DFT results

Compound; Case; Functional; Remark; Result
SiH3N(CH3)2 adsorbed on Ni-terminated δ-Ni2Si(100) (axes b < a < c) precovered with 3.8 N(CH3)2 per nm²; cell cross-section 1.05 nm^2; rev-vdW-DF2; "the surface itself rearranges; the layer rearranges into a higher form than its reference, and a lower one may exist"; "net Bader charge on the adsorbate -0.06 e; work function change on adsorption 0.02 eV; highest harmonic wavenumber of the adsorbate 3005 cm-1"
RuF5 adsorbed on CO-precovered Ru(0001) with 7.9 CO per nm²; cell cross-section 1.02 nm^2; rev-vdW-DF2; -; "net Bader charge on the adsorbate -1.40 e; work function change on adsorption 0.78 eV; highest harmonic wavenumber of the adsorbate 615 cm-1"
NbF5 adsorbed on Si-terminated NbSi2(10-12) precovered with 16.9 Nb per nm²; 1.53 nm² cell; rev-vdW-DF2; "the surface itself rearranges; an adsorbed state may be short-lived; it may split as it lands; the layer has a lower arrangement that the search missed; the layer is metastable"; "net Bader charge on the adsorbate -2.06 e; work function change on adsorption 0.39 eV; highest harmonic wavenumber of the adsorbate 417 cm-1"
Pt(111) with adsorbed CH3C(C)O; -; rev-vdW-DF2; -; "net Bader charge on the adsorbate -0.16 e; work function change on adsorption (one adsorbate per 1.29 nm²) -0.12 eV; highest harmonic wavenumber of the adsorbate 3057 cm-1"
atomic C on mixed-terminated (Co/Si) CoSi(100) precovered with 3.4 CO species per nm²; cell cross-section 1.17 nm^2; rev-vdW-DF2; the surface itself rearranges; "net Bader charge on the adsorbate -1.88 e; work function change on adsorption -0.02 eV; highest harmonic wavenumber of the adsorbate 861 cm-1"
CCHCHCHC(ads) on TiSi(210) (Si-term., b < c < a); -; rev-vdW-DF2; -; "net Bader charge on the adsorbate -2.51 e; work function change on adsorption (one adsorbate per 0.97 nm²) -0.28 eV; highest harmonic wavenumber of the adsorbate 3076 cm-1"
atomic H adsorbed on Si-terminated tetragonal WSi2(112) precovered with 8.0 Cl per nm²; 1.24 nm² cell; rev-vdW-DF2; "the surface itself rearranges; the layer rearranges into a lower form than its reference; may include a further rebuilding of the surface"; "net Bader charge on the adsorbate -0.63 e; work function change on adsorption 0.00 eV; highest harmonic wavenumber of the adsorbate 1645 cm-1"
NH2 on GaAs(100)-(2×2) capped by As-S mixed dimers; non-dissociative adsorption, θ = 0.78 nm⁻²; r2SCAN+rVV10; a bond of the surface opens; "net Bader charge on the adsorbate -0.38 e; vacuum level shift on adsorption -0.29 eV; magnitude of the adsorbate's Hirshfeld spin moment 0.21 μB"
CoCp2 adsorbed on Si(100)-(2×1), with one NH2 and one H on each dimer, and every NH2 on the same side of the row; coverage 0.85 per nm², intact; r2SCAN+rVV10; -; "net Bader charge on the adsorbate 0.02 e; vacuum level shift on adsorption -0.42 eV; magnitude of the adsorbate's Hirshfeld spin moment 0.97 μB"
ZrCpCl adsorbed on Al-terminated D023-ZrAl3(110); -; rev-vdW-DF2; -; "net Bader charge on the adsorbate 0.04 e; work function change on adsorption (one adsorbate per 1.47 nm²) -0.24 eV; highest harmonic wavenumber of the adsorbate 3157 cm-1"
SiMe3Cl adsorbed on bare diamond(100), with symmetric dimers (2×1); non-dissociative adsorption, θ = 0.99 nm⁻²; r2SCAN+rVV10; "a lower magnetic state wasn't used; at best metastable, as a reacted form is lower in r2SCAN+rVV10"; "net Bader charge on the adsorbate 0.00 e; vacuum level shift on adsorption -0.60 eV"
Si3H8 adsorbed on (112)-oriented, Si-terminated tetragonal MoSi2 after prior adsorption of 14.5 F atoms/nm²; cell cross-section 1.24 nm^2; rev-vdW-DF2; "the surface itself rearranges; the layer rearranges into a lower form than its reference; may include a further rebuilding of the surface"; "net Bader charge on the adsorbate 0.12 e; work function change on adsorption -0.34 eV; highest harmonic wavenumber of the adsorbate 2179 cm-1"
GaMe3 adsorbed on bare tetragonal SrTiO3(001), TiO2-ended; non-dissociative adsorption, θ = 0.83 nm⁻²; r2SCAN+rVV10; the real surface's reconstruction is left out; "net Bader charge on the adsorbate 0.00 e; vacuum level shift on adsorption 0.04 eV"
O2 on unpassivated Ge(111) (2×2) with adatoms and rest atoms; non-dissociative adsorption, θ = 0.60 nm⁻²; r2SCAN+rVV10; "at best metastable, as a reacted form is lower in r2SCAN+rVV10; a bond of the surface opens"; "net Bader charge on the adsorbate -1.20 e; vacuum level shift on adsorption 0.14 eV; magnitude of the adsorbate's Hirshfeld spin moment 0.00 μB"
CO2 on the unpassivated (111) face of bixbyite-phase Y2O3; non-dissociative adsorption, θ = 0.52 nm⁻²; r2SCAN+rVV10; -; "net Bader charge on the adsorbate -0.31 e; vacuum level shift on adsorption 0.50 eV"
ZrCl4 adsorbed on hydroxylated α-Al2O3(1-102), with 4.1 terminal OH and 4.1 bridging OH per nm²; non-dissociative adsorption, θ = 0.82 nm⁻²; r2SCAN+rVV10; a bond of the surface opens; "net Bader charge on the adsorbate -0.29 e; vacuum level shift on adsorption 1.15 eV"
CH3C(O)CHC(CH2)O adsorbed on Al/Cu-terminated θ-CuAl2(101); -; rev-vdW-DF2; -; "net Bader charge on the adsorbate -1.86 e; work function change on adsorption (one adsorbate per 1.41 nm²) -0.59 eV; highest harmonic wavenumber of the adsorbate 3092 cm-1"
2,2,6,6-tetramethyl-3,5-heptanedione (enol) adsorbed on hydroxylated anatase TiO2(001), with 4.7 terminal OH per nm²; non-dissociative adsorption, θ = 0.39 nm⁻²; r2SCAN+rVV10; the real surface's reconstruction is left out; "net Bader charge on the adsorbate 0.05 e; vacuum level shift on adsorption -0.46 eV"
CH2CHCH/NiAl(100) (Al-terminated); -; rev-vdW-DF2; -; "net Bader charge on the adsorbate -2.56 e; work function change on adsorption (one adsorbate per 1.0 nm²) 0.12 eV; highest harmonic wavenumber of the adsorbate 2942 cm-1"
Rh(cyclo[CCHCHCHCH])(cod) adsorbed on Rh(100); cod: 1,5-cyclooctadiene; rev-vdW-DF2; an adsorbate's ring lies on the surface, and has nearly left its metal; "net Bader charge on the adsorbate -0.12 e; work function change on adsorption (one adsorbate per 1.82 nm²) -1.07 eV; highest harmonic wavenumber of the adsorbate 3112 cm-1"
MoF5 adsorbed on CO-precovered Mo(110) with 10.7 CO per nm²; cell cross-section 1.12 nm^2; rev-vdW-DF2; -; "net Bader charge on the adsorbate -0.25 e; work function change on adsorption -0.06 eV; highest harmonic wavenumber of the adsorbate 691 cm-1"
CH4 adsorbed on Ir(211) precovered with 8.2 CH3 per nm²; 1.09 nm² cell; rev-vdW-DF2; -; "net Bader charge on the adsorbate 0.00 e; work function change on adsorption -0.02 eV; highest harmonic wavenumber of the adsorbate 3058 cm-1"
O2 adsorbate on the clean (111) surface of silver; non-dissociative adsorption, θ = 0.87 nm⁻²; r2SCAN+rVV10; -; "net Bader charge on the adsorbate -0.49 e; work function change on adsorption 0.35 eV; magnitude of the adsorbate's Hirshfeld spin moment 1.26 μB"
Ti(N(CH3)2)2Cp adsorbed on Si/Ti-terminated C54-TiSi2(131) (axes a < b < c); -; rev-vdW-DF2; -; "net Bader charge on the adsorbate -0.06 e; work function change on adsorption (one adsorbate per 1.84 nm²) -0.63 eV; highest harmonic wavenumber of the adsorbate 3159 cm-1"